DFT results

PET-OMat-S (machine-learned potential) run on Ba3Sr3Sn2S2 (space group P-4m2) finished: ΔHf = -1.03 eV per atom
PET-OMat-S (machine-learned potential) run on Cu2FeGeTe4 (space group I-42m), at 4 GPa finished: volume per atom = 25.0 Å3/atom
DFT (PBEsol) run on MoP (space group I41md), on the lattice of TaP finished: lowest q = 0 optical phonon frequency ν_opt (minus sign if imaginary) = 137.1 1/cm
DFT (PBE) run on FePt3B4 (space group Cm) finished: magnetic moment = 0.04 μB per atom
r2SCAN+rVV10 run on H4AlNF4 (space group I4/mcm) finished: calculated Eg (direct) = 7.273 eV
DFT (PBEsol) run on NaLaSn2O6 (space group I-42m), +1% biaxial strain in the (110) plane finished: lattice strain perpendicular to the (110) planes = -0.694 %
PBE+D3(BJ) run on ordered GaP0.4As0.6 (space group R3m), +2.25% uniaxial strain along [11-20] finished: CBM effective mass = 0.06 m_e
DFT-LDA run on MoAg (space group P4/mmm), +2.4% biaxial strain in the (001) plane, other dimensions held finished: calculated band gap = 0.00 eV